ωB97M-V//ωB97X-D3(BJ) gives the gas-phase dissociative electron attachment e⁻ + NHSiMe3 → (CH3)2SiNH⁻ + CH3 (parent molecule: trimethylsilylaminyl radical) (remark: not checked against measurements) a thermodynamic threshold energy at 0 K of 1.83 eV.
B2GP-PLYP-D3(BJ)//ωB97X-D3(BJ) gives the gas-phase ion-pair formation e⁻ + Zr(NH2)3(NMe2) → Zr(NH2)2(NMe2)⁺ + NH2⁻ + e⁻ (remark: not checked against measurements) a thermodynamic threshold energy at 0 K of 9.08 eV.